Formula, Space group, Case, Method, Share of the density of states projected onto magnetic ions at the poorer edge of that gap [%]
triclinic Na4RuO4, No. 2, "double counting: following, bands: r2scan, kelvin: 600", r2SCAN+DMFT at 600 K, 59